r2SCAN meta-GGA predicts that Sr₂AgSn in P4/mmm, No. 123 has a Fermi-level density of states g(E_F) in the presence of SOC of 0.40 per eV per atom.
r2SCAN meta-GGA predicts that Sc₄InSnC₂ in P6̄m2, No. 187 has a Fermi-level density of states g(E_F) in the presence of SOC of 0.20 per eV per atom.
r2SCAN meta-GGA gives HfTiGaC in P3̄m1, No. 164 a Fermi-level density of states g(E_F) in the presence of SOC of 0.29 per eV per atom.
r2SCAN meta-GGA gives Am₂MoN₄ in Fddd, No. 70 a Fermi-level density of states g(E_F) in the presence of SOC of 0.63 per eV per atom.
r2SCAN meta-GGA predicts that La2MgAu4Si3 in P-4m2 has a Fermi-level density of states g(E_F) in the presence of SOC of 0.35 per eV per atom.
r2SCAN+rVV10 predicts that Ra3PI2 in C2/m has a Fermi-level density of states g(E_F) in the presence of SOC of 0.46 per eV per atom.
r2SCAN meta-GGA gives ScHfSe₃ in C2/m, No. 12 a Fermi-level density of states g(E_F) in the presence of SOC of 0.36 per eV per atom.
r2SCAN meta-GGA gives CaPd₄Bi in F4̄3m, No. 216 a Fermi-level density of states g(E_F) in the presence of SOC of 0.71 per eV per atom.
r2SCAN meta-GGA gives Ca₂Au₃GaAl₄ in P4̄m2, No. 115 a Fermi-level density of states g(E_F) in the presence of SOC of 0.41 per eV per atom.
r2SCAN meta-GGA predicts that Sr₂CaPt₂ in Immm, No. 71 has a Fermi-level density of states g(E_F) in the presence of SOC of 0.38 per eV per atom.
r2SCAN meta-GGA predicts that HfZn₂In in P4/mmm, No. 123 has a Fermi-level density of states g(E_F) in the presence of SOC of 0.30 per eV per atom.
r2SCAN+rVV10 gives Zr₃PTe₃ in P2₁/m, No. 11 a Fermi-level density of states g(E_F) in the presence of SOC of 0.43 per eV per atom.